We ran DFT-PBEsol on CdZr3S [Cmcm] and found that its formation energy from the elements is -0.79 eV/atom.
When LuVNO [P4/mmm] is calculated with DFT-r2SCAN, the formation energy from the elements is -2.19 eV/atom.
We ran PET-OMat-S (machine-learned potential) on IrCoNi2Al4 [Cm] and found that its formation energy from the elements is -0.69 eV/atom.
When W5SiN6 [P3m1] is calculated with SCAN (remark: doubtful: it includes the strain energy of another functional's geometry), the formation energy from the elements is -0.26 eV/atom.
We ran DFT-r2SCAN on MgInH5 [Immm] and found that its formation energy from the elements is 0.11 eV/atom.
When Ta2V2HfCr7Mo4 [I-42m] is calculated with DFT-r2SCAN, the formation energy from the elements is 0.21 eV/atom.
We ran GAM on Sc2FeAl4Ge2 [I4/mmm] and found that its formation energy from the elements is -0.19 eV/atom.
We ran SevenNet-l3i5 (machine-learned potential) on Ba2SrZr3O9 [Cmm2] and found that its formation energy from the elements is -3.22 eV/atom.
We ran DFT (LDA) on CsTlCl3 [Pm-3m] and found that its formation energy from the elements is -1.51 eV/atom.
When La9Ir2Sn3 [P-3m1] is calculated with DFT-PBEsol, the formation energy from the elements is -0.50 eV/atom.
When BaLaNO [R3m] is calculated with DFT-PBEsol, the formation energy from the elements is -1.99 eV/atom.
When Pb3HgSe2Te2 [R-3m] is calculated with SevenNet-0 (machine-learned potential), the formation energy from the elements is -0.35 eV/atom.